Computed values

According to r²SCAN+rVV10, antipolar orthorhombic (Pbca) ZrO2 with N on 1.56% of the anion sites and H on 1.56% of the anion sites (fully relaxed Zr32O62NH supercell) has a Q_Bader(Zr), mean of 2.68 e, a Q_Bader(O), mean of -1.35 e, a Q_Bader(N), mean of -1.69 e and a Q_Bader(H), mean of -0.64 e.